Crystal  Space group  Case  Method  Density of states within about 0.4 eV of the Fermi level [states/eV per atom]
Pd2AgSe4  Fd-3m  neutral Se vacancy, 56-atom cell  PBEsol  0.485
Pt5AgZn4  P4/mmm, #123  -  SOGGA  0.280